Calculated properties

At the r2SCAN+rVV10 level, a surface N atom (bonded to 2 Si, and to Si of the adsorbate; 0.2 Å below the adsorbate-free surface's top heavy atom) beside reacted SiHCl3 (split into Cl2HSi (on N and Si) and Cl (on Si)) on bare (0001) face of beta-Si3N4 (coverage 0.67 × 10¹⁴ cm⁻²) (remark: the surface is metastable, as it has a lower form; other products may be lower) shows a distance from N to its nearest bonded Si neighbour of 1.75 angstrom, a d_max(N–Si) of 1.77 angstrom and a r(N_surf–Si_ads) of 1.70 angstrom. According to HISS, Al on B's site in h-BN (space group P63/mmc) (net spin 1 μB at charge -1 and 0 μB at charge -2) (remark: one charge is never the lowest (negative U); such values missed their lab check) has a vertical photoionization energy for electron emission from charge state -2 of 1.70 eV and a photon energy of vertical emission on hole capture at charge -2, if radiative of 4.56 eV. At the rev-vdW-DF2 level, an ordered monolayer of the carboxylic acid C12H24O2 (R-COOH → RCOO* + ½ H2, R = undecyl) on bare (111)-oriented silver surface (packing density 3.97 molecules/nm², 2 per supercell) (remark: this kind of calculation missed its lab check; such changes were mostly too negative) shows a work function shift relative to the uncoated surface of -0.09 eV. At the HSE06-D3//r2SCAN+rVV10 level, Br2 adsorbate on a bare m-HfO2(-111) slab (not dissociated, surface concentration 0.76E14 cm-2) (remark: not checked against measurements; at best metastable, as a reacted form is lower in r2SCAN+rVV10) shows an E_ads (negative for stable adsorption) of -0.87 eV. At the DFT (r2SCAN) level, an O atom (bonded to 1 Ga and 2 Zn; 3.75 Å from the defect) at an O vacancy holding two H (charge +2; as one H on metal and a hydroxyl; the missing O was bonded to 3 In and 1 Ga; nearest metals In at 2.1 Å, In at 2.2 Å, Ga at 2.4 Å, In at 2.4 Å and Ga at 3.7 Å) in amorphous mixed oxide of indium, gallium and zinc in the atomic proportions 3:2:1 (remark: such values missed their lab check; a learned potential made the glass) shows a ¹⁷O QCC (C_Q) of 5.44 MHz and an electric-field-gradient (EFG) asymmetry η of 0.23. According to dielectric-dependent r2SCAN hybrid on r2SCAN geometries, Ta_Si at the Si core of the basal-plane 90° Shockley partial dislocation in SiC (space group P63mc, no. 186) (4H polytype, Burgers vector 1/3⟨1-100⟩, line along ⟨11-20⟩, glide plane (0001), core structure: glide set, with the double-period reconstruction, one defect per 12.3 Å of line) (remark: the same calculation in r2SCAN missed its lab check in Si) has a dislocation binding energy of the defect with charge +1, positive if attractive of 0.99 eV. At the DFT (r2SCAN) level, Ca diffusing by the vacancy mechanism in Ti2AlC (space group P63/mmc, no. 194) (occupying the Al lattice site, associated with a missing Al atom) (remark: a structure wasn't relaxed in its final electronic state) shows a Bader atomic charge of calcium in the transition-state configuration of 1.02 e, a m_Ca at the TS of 0.05 Bohr magnetons, a V_rel (saddle point) of 12.3 Å³, a shortest Ca-Ti interatomic distance at the saddle point of 2.87 angstrom and a shortest Ca-Al interatomic distance at the saddle point of 3.11 angstrom. At the RPBE//rev-vdW-DF2 level, Al(CH3)3 adsorbed on Mo(110) precovered with 8.0 Cl per nm² (1.12 nm² cell) (remark: the same calculation in rev-vdW-DF2 missed its lab check on clean surfaces; an adsorbed state may be short-lived; it binds differently on the clean surface) shows an E_ads − E_ads(clean surface), positive if weaker of 0.78 eV. At the DLPNO-CCSD(T)/CBS//B3LYP-D4 plus ωB97M-V/SMD solvation level, the attack of NH3(aq) that breaks the Si–N bond of Si(NH2)3-NH2 (a cluster representing silicon nitride) (3 added explicit waters, c(etchant) = 1 mol/L, along the associative path) (remark: this method missed its lab check; ωB97M-V's Si-N barriers are far below those from measured etch rates) shows a free energy of activation ΔG_act (25 °C, max. rise from reactants or any prior minimum) of 76.3 kJ/mol and a base-10 logarithm of the per-bond Eyring rate in s⁻¹ at 25 °C and an etchant concentration of 1 mol L⁻¹ of -0.6. At the r2SCAN+rVV10//rev-vdW-DF2 level, Al(CH2CHCH2)(C2H5)2* on Al-terminated NiAl(100) (remark: the same calculation in rev-vdW-DF2 missed its lab check on binding energies; some starts fell apart, so it may be short-lived) shows a G_ads (harmonic), 10 Pa, 200 °C of -1.43 eV, a G_ads (harmonic), 10 Pa, 300 °C of -1.11 eV and a G_ads (harmonic), 10 Pa, 400 °C of -0.79 eV. At the r2SCAN+rVV10 level, Hf0.75Zr0.25O2 (polar orthorhombic Pca2₁) doped with Sr on 3.12% of the cation sublattice and charge-balanced by vacancies on 1.56% of O sites (zero stress, single Hf23Zr8SrO63 SQS, homogeneous polarization switching via the tetragonal phase) (remark: this method missed its lab check; real films switch at far lower fields) shows an Ec (intrinsic, max. path slope, forward) of 13.5 MV/cm and an ideal coercive field from the steepest point of the switching energy profile, backward of 10.3 MV/cm. According to r2SCAN molecular dynamics, the oxygen recoil atom in InGaZnO4 (layered, ordered Ga/Zn sites, lattice constants b < a < c, 3 In + 1 Zn neighbours, 182 atoms, T = 0 K, PKA direction ≈3° from [100], 60° from the nearest bond direction, impact parameter 0.9 Å on the In atom 3.9 Å along the path, single run with E_PKA = 14.3 eV) has a distance of the primary knock-on atom (PKA) from its initial position at 311.75 fs of 3.81 angstrom. According to DFT (PBEsol), the band of the Sn-Cl stretch of Cl bonded to Sn (one mode per cell) at the reacting site after the step MoO2Cl2 → MoO2Cl* + Cl* on bare rutile SnO2(110) (1.3 nm² cell) (remark: not checked against measurements; the product may have lower forms; less sure, as it couples to atoms that were held) has an infrared intensity per cell for polarization perpendicular to the surface of 14 km/mol. According to RPBE//rev-vdW-DF2, HCN on Si-terminated tetragonal WSi2(112) with 14.5 preadsorbed Si atoms/nm² (slab area 1.24 × 10⁻¹⁴ cm² per cell) (remark: the same calculation in rev-vdW-DF2 missed its lab check on clean surfaces; an adsorbed state may be short-lived; the surface itself rearranges; the search may have missed a lower arrangement of the layer) has an E_ads − E_ads(clean surface), positive if weaker of -0.30 eV. At the TASK on r2SCAN geometries level, InSb (F-43m) with Zn on 3.12% of the In sites (4.5×10²⁰ cm⁻³) (periodic array of neutral dopants, at the undoped r2SCAN+rVV10 lattice, no spin-orbit coupling) (remark: not checked against measurements) shows an EV(doped) − EV(undoped) with the host cores aligned of 0.049 eV, an unfolded spectral weight of the valence band maximum of 99 %, a zinc character of the valence band edge of 0.9 %, a CBM energy of the doped crystal relative to the pristine CBM, after alignment at the host cores of 0.053 eV, a spectral weight retained by the conduction band edge of 100 % and a Zn character of the CBM of 1.3 %. At the DD-PBE0 on HSE06 geometries level, F incorporated on the N sublattice next to As incorporated on the N sublattice in wurtzite GaN (charge +1, spin 1/2, about C1 symmetry, nucleus: F with 3 Ga at 1.99 to 2.29 Å, part of the defect, 2.54 Å from the atom with the most spin) (remark: this charge is never the stable one) shows a Fermi contact hyperfine constant for ¹⁹F of 959 MHz, an anisotropic ¹⁹F hyperfine constant b (A∥ = a + 2b) of 99.8 MHz and a net unpaired spin inside the atomic Voronoi polyhedron of 0.099 electrons. According to DLPNO-CCSD(T)/CBS//B3LYP-D4 plus ωB97M-V/SMD solvation, the aqueous cleavage of the Si-O bond of Si(SiH3)3-OH (a cluster model of silicon) by acid hydrolysis with H3O⁺ (3 further explicit waters, etchant at 1 mol/L, associative path) (remark: this method missed its lab check; probably too high, as the hydronium must stay beside the bond) has a Gibbs free energy of the reactant complex relative to the separated reactants at 25 °C of 31.2 kJ/mol, a ΔG of the adduct intermediate with respect to the separate reactants at 25 °C of 80.8 kJ/mol and a ΔG of the product complex vs. separated reactants (25 °C) of 28.8 kJ/mol. According to rev-vdW-DF2//r2SCAN+rVV10, the ligand transfer F* + AlCl(CH3)2 → Cl* + AlF(CH3)2, which hands Cl to a top Hf atom (originally bonded to 6 F; already with 1 Cl in place of as many F) on HfF4(100) (1.52 nm² cell) (remark: r2SCAN+rVV10 missed its lab check on barriers; a higher saddle may lie on the way; a lower path may exist; the saddle may be that of another motion) has an activation energy Ea, referenced to the adsorbed state of 0.72 eV, an energy of the TS referenced to the separated reactants of -0.78 eV, a reverse barrier height referenced to the adsorbed products of 0.26 eV and an overall activation energy with desorption included, taken as the largest climb from any state to a later one of 1.87 eV. At the rev-vdW-DF2 level, an ordered monolayer of the alcohol C4H10O (R-OH → RO* + H*, R = butyl, H* on a surface anion) on unpassivated (010) face of β-Ga2O3 (packing density 1.46 molecules/nm², 1 per supercell) (remark: not checked against measurements; the uncoated surface has a lower, rebuilt form; includes a rearrangement of the surface) shows a reaction energy per molecule relative to the uncoated surface and gas-phase molecules (negative = favorable) of -2.75 eV and an area-normalised energy of reaction between the uncoated substrate and the vapour (negative when exothermic) of -4.0 eV/nm². At the RPBE//rev-vdW-DF2 level, NiCp2 adsorbed on Ni/Si-terminated NiSi(111) precovered with 5.2 CH3 per nm² (1.54 nm² cell) (remark: the same calculation in rev-vdW-DF2 missed its lab check on clean surfaces) shows an adsorption energy (negative values indicate binding) of 1.27 eV and an E_ads − E_ads(clean surface), positive if weaker of 1.94 eV. At the harmonic transition-state theory on RPBE//rev-vdW-DF2 level, the reaction Al(CH3)2(Cp)* → Al(CH3)(Cp)* + CH3* on Al/Cu-terminated θ-CuAl2(101) shows a log10 of the rate constant of the forward reaction in s⁻¹ at 200 °C of 9.4, a log10 of the rate constant of the forward reaction in s⁻¹ at 300 °C of 9.9, a log10 of the rate constant of the forward reaction in s⁻¹ at 400 °C of 10.3, a log₁₀(k_−1/s⁻¹), reverse step, per site with θ = 1 for each reacting adsorbate, T = 300 °C of 8.5 and a log10 of the reactive sticking probability at 300 °C of -8.0. According to DFT (r2SCAN), an O atom (bonded to 4 Zn at 1.93 to 2.26 Å) in gallium zinc oxide (amorphous, 1 Ga per 2 Zn) (pristine structure from quench run 4) (remark: such values missed their lab check; a learned potential made the glass) has a ¹⁷O QCC (C_Q) of 3.85 MHz and an electric-field-gradient (EFG) asymmetry η of 0.35. According to HSE06 on r2SCAN+rVV10 geometries, zinc blende Al0.67Sc0.33N with Si on 8.33% of the cation sites and C on 8.33% of the anion sites (stress-free, one quasi-random Al28Sc16Si4C4N44 cell) (remark: not checked against measurements) has an E − Ewz of 107.5 meV per formula unit. According to optB88-vdW on rev-vdW-DF2 geometries, an ordered monolayer of the alkyne C6H10 (Ge-H* + R-C≡CH → Ge-CH=CHR*, R = butyl) on H-terminated Ge(111) (one H per surface Ge atom) (packing density 4.81 molecules/nm², 2 per supercell) (remark: this kind of calculation missed its lab check; such changes were mostly too negative) has a coating-induced work function change Δφ from the vacuum level shift under flat-band conditions of -1.08 eV.